Calculated properties

## pristine (100) surface of TiN, reaction Ru(tmm)(CO)3 → Ru(tmm)(CO)2* + CO* (Ru(tmm)(CO)3 = tricarbonyl(trimethylenemethane)ruthenium) at a full inhibitor layer of ethanol (bound by EtOH → C2H5O* + ½ H2; 6.7 per nm²), 1.78 nm² slab cell, gas phase at 10 Pa
transition-state theory on optB88-vdW//r2SCAN+rVV10 results
remark: not checked against measurements; its electronic state is in doubt; the product can fall back, so it assumes a further step that takes 1 s; with estimated vibrations
log10 of the net rate per site in s⁻¹ at 150 °C, for this reaction in the absence of competing ones: -24.3
log10 of the net rate per site in s⁻¹ at 250 °C, for this reaction in the absence of competing ones: -20.9
log10 of the net rate per site in s⁻¹ at 350 °C, for this reaction in the absence of competing ones: -19.6

## C solute at the bcc Mo Σ13 (431)[$\bar{1}$11] STGB, solute in interstitial positions, 0.99 per nm² of boundary area
r2SCAN + Landauer transport results
remark: this method missed its lab check on pure metals' clean boundaries; may not be converged
Δγ$_{GB}$ (specific resistance change from the clean GB): 0.007 fΩ m²
area-specific resistance: 0.817 fΩ m²
R̄: 49.2 %
Landauer–Büttiker conductance per unit area: 0.6022 ×10¹⁵ S/m²

## Ru(0001) with adsorbed RuO(C$_{2}$H$_{4}$)F$_{3}$
rev-vdW-DF2 results
shortest adsorbate-surface Ru-Ru bond length: 2.44 Å
nearest surface Ru distance from adsorbate C: 2.19 Å
nearest surface Ru distance from adsorbate H: 2.01 Å
nearest surface Ru distance from adsorbate F: 2.04 Å
nearest surface Ru distance from adsorbate O: 2.02 Å
largest C-H bond length inside the adsorbate: 1.15 Å

## low-cristobalite SiO$_{2}$(101) with 4.9 single silanol groups per square nanometre, reaction O-HfI3* + H2O + H2O → O-HfI2(OH)* + HI + H2O (co-reactant's ligand exchange; following O-H* + HfI4 → O-HfI3* + HI; the grafted Hf is bonded to one O and one OH of the surface), in-plane supercell area 1.63 nm²
HSE06-D3(BJ)//r2SCAN+rVV10 results
remark: not checked against measurements
coadsorption energy of the two molecules prior to reaction (negative when bound): -1.74 eV
reaction energy after desorption of the gaseous product, relative to the separated reactants: 0.24 eV

## the aqueous cleavage of the Si-H bond of Si(GeH3)F2-H (a cluster model of SiGe) by HF, 3 further explicit waters, etchant at 1 mol/L, associative path
r2SCAN-D4/SMD//B3LYP-D4 results
remark: this method missed its lab check
ΔG$_{RC}$ relative to isolated reactants (T = 25 °C): 27.2 kJ/mol
G$_{rel}$ of the intermediate (adduct, 25 °C, separated reactants as reference): 11.5 kJ/mol
Gibbs free energy of TS2 (Si–H bond cleavage with H transfer) relative to the separated reactants at 25 °C: 34.3 kJ/mol
Gibbs free energy change from the separated reactants to the product complex at 25 °C: -80.9 kJ/mol

## the gas-phase reaction AsH2(SiMe3) → AsH + SiHMe3
CCSD(T)//PBE0-D3(BJ) results
remark: not checked against measurements
reaction enthalpy at 298 K: 181.9 kJ/mol

## low-density amorphous structure of InGaZnO$_{4}$ at 5.53 grams per cubic centimetre, O atom (neighbours Zn at 2.00 Å (which has 4 O), Zn at 2.00 Å (4 O), Zn at 2.06 Å (4 O), Zn at 2.15 Å (4 O), Zn at 2.31 Å (4 O)), quenched structure 4, no defects, broadening of 1 eV, energy axis shifted so the ZnO peak matches experiment
r2SCAN with half a core hole results
remark: not checked against measurements; a learned potential made the glass
maximum cross-section σ$_{max}$ of the 1st of 3 O K-edge absorption peaks: 1.40 Mb
O K-edge absorption cross section at the 2nd of 3 peaks: 1.35 Mb
O K-edge XANES intensity at the top of peak 3 of 3 (as a cross section): 0.97 Mb

## Pmmn Cu3Al(100) with a flat, clean surface, primitive surface cell, with the a axis shorter than b
r2SCAN + Boltzmann transport results
remark: this method missed its lab check on pure metals
diffuse scattering fraction 1 - p (0 for specular scattering): 0.115
surface-scattering contribution to the resistivity–thickness product per surface, thick-film limit, averaged over current directions: 1.93 μΩ cm nm
(ρ − ρ$_{bulk}$)·d per surface of a thick film, current parallel to [001]: 1.53 μΩ cm nm
(ρ − ρ$_{bulk}$)·d per surface of a thick film, current parallel to [010]: 2.32 μΩ cm nm
pre-relaxation diffuseness 1 - p of electron scattering (0 if perfectly specular): 0.111
surface-scattering contribution to the resistivity–thickness product per surface, thick-film limit, for fully diffuse scattering (p = 0): 16.73 μΩ cm nm

## gas-phase dissociative ionization e⁻ + CH2OMe → OCH3 + CH2⁺ + 2 e⁻, parent molecule: methoxymethyl radical
ωB97M-V//ωB97X-D3(BJ) results
remark: not checked against measurements
thermochemical onset at 0 K: 14.43 eV

## gas-phase reaction Si(CH3)2(N(CH3)2)2 + cyclo[OSiH2OSiH2] → Si(CH3)2(N(CH3)2)(OSiH2OSiH2N(CH3)2), second reactant: a molecular model of a siloxane ring of two Si; surface modeled: silica
transition-state theory with Eckart tunneling on r2SCAN-D4//ωB97X-D3(BJ) results
remark: not checked against measurements; overstated, as the saddle lies below the reactants
log10 k at 100 °C (high-pressure limit, k in cm³ molecule⁻¹ s⁻¹): -18.5
log10 k at 200 °C (high-pressure limit, k in cm³ molecule⁻¹ s⁻¹): -18.1
log10 k at 300 °C (high-pressure limit, k in cm³ molecule⁻¹ s⁻¹): -17.7
log10 k at 400 °C (high-pressure limit, k in cm³ molecule⁻¹ s⁻¹): -17.4

## bulk polar orthorhombic (Pca21) Hf0.5Zr0.5O2
PBEsol on r2SCAN+rVV10 geometries results
remark: not checked against measurements
relative energy with the bulk monoclinic (P21/c) phase set to zero: 55.2 meV per cation

## gadolinium-doped wurtzite AlN (33.3% of cation sites), (0001) film, biaxial strain ε = +3%, one Al$_{32}$Gd$_{16}$N$_{48}$ quasirandom cell, no domain walls
DFT (PBEsol) results
remark: the same calculation in r2SCAN+rVV10 missed its lab check
d$_{33}$,eff of a clamped film along the film normal: 12.77 pm/V

## ZnO (zinc monoxide), fluorine–vacancy complex (F$_\text{O}$–Va$_\text{Zn}$), charge 0, spin 1/2, about C1 symmetry, nucleus: F with 3 Zn at 2.04 to 2.06 Å, part of the defect, 3.65 Å from the atom with the most spin
r2SCAN on HSE06 geometries results
remark: in a test radical the isotropic part was over 25% off the all-electron value
¹⁹F isotropic hyperfine interaction A$_{iso}$: -2.20 MHz
anisotropic hf coupling A$_{aniso}$ of ¹⁹F (A∥ = A$_{iso}$ + 2A_aniso): 1.74 MHz

## C (carbon) (Fd$\bar{3}$m), relaxed shear on the (111) plane in the [11$\bar{2}$] direction at a fixed hydrostatic pressure of −2 GPa, stress and strain measured from equilibrium at that pressure
r2SCAN meta-GGA results
enthalpy change on shearing to 21% strain at constant pressure: 346.6 meV/atom
enthalpy change on shearing to 24.5% strain at constant pressure: 454.3 meV/atom
enthalpy change on shearing to 28% strain at constant pressure: 569.3 meV/atom
enthalpy change on shearing to 30.2% strain at constant pressure: 644.4 meV/atom
enthalpy change on shearing to 31.5% strain at constant pressure: 685.1 meV/atom
enthalpy change on shearing to 32.4% strain at constant pressure: 710.4 meV/atom

## gas-phase reaction Si(OMe)4 + H2S → Si(OMe)3(SH) + MeOH
ωB97M-V//PBE0-D3(BJ) results
remark: not checked against measurements; the barrier from the reactants' complex may be much higher
apparent enthalpy barrier of the single step at 298 K, relative to infinitely separated reactants: 124.7 kJ/mol
single-step Gibbs energy of the transition state relative to separated reactants at 298 K and 1 bar: 174 kJ/mol
single-step Gibbs energy of the transition state relative to separated reactants at 500 K and 1 bar: 206 kJ/mol
single-step Gibbs energy of the transition state relative to separated reactants at 700 K and 1 bar: 238 kJ/mol

## Si (elemental silicon), zinc–fluorine complex (Zn$_\text{Si}$–F$_\text{i}$), charge +1, spin 1, about Cs symmetry, nucleus: F with 1 Si at 1.64 Å and 1 Zn at 2.09 Å, part of the defect, 3.1 Å from the atom with the most spin
HSE06 hybrid DFT results
remark: the ground state is unsure; not fully relaxed; sensitive to the k-mesh; in a test radical the isotropic part was over 25% off the all-electron value
smallest-magnitude ¹⁹F HFC tensor principal component: -3.75 MHz
principal fluorine-19 hyperfine coupling of intermediate magnitude: -7.42 MHz
largest-magnitude ¹⁹F HFC tensor principal component: -16.4 MHz
core-polarization contribution to the isotropic ¹⁹F hyperfine constant: -7.41 MHz